At the PBEsol level, SnGe3S4 (space group #47) shows a lattice constant a of 3.842 Å, a lattice constant b of 5.456 Å, a lattice constant c of 7.719 Å, a density of 4.770 g/cm³ and a mean distance to the nearest neighbour of 2.685 Å.

At the WC level, NiAg2Cu2Ir2 (space group P1) (Cm order with 82% unlike pairs) shows a theoretical band gap of 0.00 eV.